DFT results

[PBEsol] ZnPb4S4Se in P1: ΔHf = -0.52 eV/atom
[LDA] YCdAsO in P4/nmm, on the lattice of YZnAsO: mh* (harmonic average over directions) = 0.279 mₑ
[TM] PbLa3Te4 in Cmmm: electronic density of states near the Fermi level (within about 0.2 eV) = 0.708 states/eV per atom
[r2SCAN] Pd5Ag2Cu2Sn3 in Imm2, -2.4% uniaxial strain along [001]: electronic density of states near the Fermi level (within about 0.4 eV) = 0.367 states/eV per atom, E(ε) − E(0) = 1.052 meV atom⁻¹, uniaxial stress (+ tensile, − compressive) = -0.745 GPa
[rMS-RPBEl] MnI3 in P63/mcm: maximum spin magnetic moment on a single atom = 4.000 μB
[PBEsol] Al5N3PAs in Imm2: mean atomic volume = 14.1 Å3/atom
[r2SCAN] SnSiO4 in R3m: mh* (harmonic average over directions) = 3.086 mₑ
[r2SCAN] Pb7S3Se3Te in R3m, +2% biaxial strain in the (0001) plane: mean atomic volume = 29.5 Å3/atom